TiAgAl (P6_3/mmc)
functional: PET-OMat-S (machine-learned potential)
formation energy: -0.18 eV per atom

La2SbSe (R-3m)
functional: r2SCAN
resistivity from phonons at 300 K (in the basal plane): 30.10 μΩ cm
resistivity from phonons at 300 K (along c): 24.14 μΩ cm
electron-phonon coupling constant λ: 0.278
electrons' mean free path at 300 K: 8.280 nm

CdGeBi2 (I-42d), on the lattice of CdPbBi2
functional: PET-OMAD-S (machine-learned potential)
lowest optical phonon at the zone centre (negative if imaginary): 27.41 cm⁻¹

Ti4VC4 (I4/m), on the lattice of Ti4HfC4
functional: PBEsol
remark: without LO-TO splitting
highest zone-center phonon: 667 cm⁻¹

Cs4TlBr5 (I4), (001) plane strained biaxially by +0.5%
functional: DD-r²SCANH+SOC
computed band gap: 6.08 eV

W2S3Se (P3m1)
functional: revM11
computed smallest direct gap: 5.824 eV

SnGe5Pb2 (R3m)
functional: PBEsol
density of states within about 0.2 eV of the Fermi level: 0.299 states/eV per atom
elastic constant C11: 43.10 GPa
elastic constant C12: 27.58 GPa
elastic constant C13: 13.14 GPa
elastic constant C33: 57.56 GPa
elastic constant C44: -13.22 GPa

CaAuGe (P-6m2)
functional: optB86b-vdW+U
computed band gap: 0.00 eV